| crystal | space group | method | average C Bader charge [e] | average H Bader charge [e] | average O Bader charge [e] | average Cl Bader charge [e] |
|---|---|---|---|---|---|---|
| C9H9ClO | Fdd2 | r²SCAN+rVV10 | 0.10 | 0.06 | -1.21 | -0.25 |